Computed values

| crystal | space group | theory | net spin moment [μB per atom] |
|---|---|---|---|
| K2TeI6 | P21/c | r2SCAN+rVV10 | 0.00 |
| Cu₂O₃ | R3̄c | r2SCAN+U | 0.00 |
| ZnSn(BO₃)₂ | R3̄ | r2SCAN | 0.00 |
| Sr₃MnTiO₇ | Cmcm | r2SCAN | 0.00 |